Calculated properties

Calculations on wurtzite AlN with Ca on 8.33% of the cation sites and Hf on 8.33% of the cation sites ((0001) film at -2% biaxial strain, one quasi-random Al40Ca4Hf4N48 cell, single domain) with r²SCAN+rVV10 yield a frozen-ion piezoelectric stress coefficient e33 of -0.57 C/m2, an internal-strain contribution to the piezoelectric constant e33 of 1.83 C/m2 and a clamped-ion elastic stiffness C33 of 454 GPa.